LDA gives the TaSiC$_2$ (11-20) surface (P3m1) (9.7 Å film) (remark: doubtful: it includes the strain energy of another functional's geometry) a surface formation energy of 2.31 J m⁻².
PBEsol predicts that the FeBiI (100) surface (Pmn2$_1$) (3.7 Å film) has an average nearest-neighbor distance ⟨d$_{NN}$⟩ of 2.500 Å, a slab thickness d between the centres of the outermost atoms of 2.657 Å and a closest atom–atom distance of 2.488 Å.
SevenNet-0 (machine-learned potential) gives the (11-20) surface of Ta2CS (R-3m) (8.1 Å film) a surface formation energy of 1.53 J m⁻².
PBE+D3 predicts that the HInO$_2$ (100) surface (Pmn2$_1$) (13.3 Å film) has an electron affinity χ of 4.92 eV.
revPBE gives a 2D form of Al$_3$In$_2$GaTe$_3$Se$_3$ (remark: doubtful: it includes the strain energy of another functional's geometry) a mixing enthalpy ΔH$_{mix}$ with respect to In$_5$GaTe$_3$Se$_3$ and Al$_5$GaTe$_3$Se$_3$ in the same 2D structure of -11.90 meV/atom.
LDA predicts that the neutral P vacancy (VP) in Al$_2$PAs (R3m) (52-atom cell, from the pure elements) has a defect formation enthalpy ΔH$_f$ of 4.21 eV.
PBE predicts that Nb on the Ta site (NbTa) (site 2 of 2) in HfZrTa$_2$Te$_8$ (P2/m) (1 in 4) has an electronic DOS in a window of about ±0.4 eV centered on the Fermi energy of 0.456 states/eV per atom.
r2SCAN+D3(BJ) predicts that a neutral Cu interstitial defect (Cu$_{\mathrm{i}}$) in Ga$_8$Se$_5$S$_3$ (P3m1) (48-atom cell, from the pure elements) has a defect formation enthalpy ΔH$_f$ of 2.24 eV.